* Ca2RhIn8 [P4/mmm, no. 123], neutral Rh_In defect (site 3 of 3), calculated in a cell of 33 atoms: SOGGA density of states within about 0.4 eV of the Fermi level 0.451 states/eV per atom
* SrTiPt2Al [I-4m2]: OFR2 density of states within about 0.4 eV of the Fermi level 0.904 states/eV per atom
* YTiVIr2 [F222, no. 22]: DFT-LDA density of states within about 0.4 eV of the Fermi level 0.729 states/eV per atom
* PtNi3Si5 [P3m1, no. 156]: r²SCAN+SOC density of states within about 0.4 eV of the Fermi level 0.277 states/eV per atom
* Ca2Ir3Si [R-3m, no. 166], neutral H_i defect, calculated in a cell of 24 atoms: TPSS density of states within about 0.4 eV of the Fermi level 0.584 states/eV per atom
* MgZrGa2 [P4/mmm], neutral N interstitial, 32-atom cell: DFT-LDA density of states within about 0.4 eV of the Fermi level 0.348 states/eV per atom
* Sc6Co3AsP2 [C2, no. 5]: r²SCAN+rVV10 density of states within about 0.4 eV of the Fermi level 0.657 states/eV per atom, energy of mixing from Sc2CoAs and Sc2CoP in the Amm2 structure 2.463 meV/atom
* NaBa3IrO6 [R-3c], neutral Ba vacancy, 44-atom cell: r²SCAN (remark: doubtful: two programs disagree under PBEsol) density of states within about 0.4 eV of the Fermi level 0.241 states/eV per atom, net spin moment of the cell 10 μB, largest spin moment on one atom 1.196 μB
* Fe5GaAl2 [I4/mmm, no. 139], neutral Vac_Fe defect (next to 8 Fe), calculated in a cell of 32 atoms: HSE12s density of states within about 0.4 eV of the Fermi level 0.250 states/eV per atom, spin polarisation near the Fermi level -13.83 %, net spin moment of the cell 50 μB, largest spin moment on one atom 3.155 μB
* V2CrGaO6 [R3, no. 146], Mn_V defect (site 1 of 2), 1 of 8 replaced: GGA-PBEsol density of states within about 0.4 eV of the Fermi level 0.422 states/eV per atom, spin polarisation near the Fermi level 98.17 %, net spin moment of the cell 6 μB, largest spin moment on one atom 3.503 μB
* La4SbP2Se [P2/m, no. 10], neutral P_i defect, calculated in a cell of 32 atoms: SOGGA density of states within about 0.4 eV of the Fermi level 0.348 states/eV per atom
* VPdS2 [P-6m2, no. 187], neutral Va_V defect, calculated in a cell of 36 atoms: r²SCAN+SOC density of states within about 0.4 eV of the Fermi level 0.537 states/eV per atom
* Ti3NiAgAl [I4/mmm]: HSEsol density of states within about 0.4 eV of the Fermi level 0.716 states/eV per atom
* Ru5AuGa6 [Immm, no. 71], neutral Vac_Ga defect (next to 1 Au, 6 Ga and 7 Ru), calculated in a cell of 24 atoms: r²SCAN density of states within about 0.4 eV of the Fermi level 0.746 states/eV per atom
* WC-type MoC, Ni_Mo defect, 1 of 18 replaced: HSE density of states within about 0.4 eV of the Fermi level 0.213 states/eV per atom
* NbMoSn2S8 [Pmm2, no. 25]: optB88-vdW density of states within about 0.4 eV of the Fermi level 0.475 states/eV per atom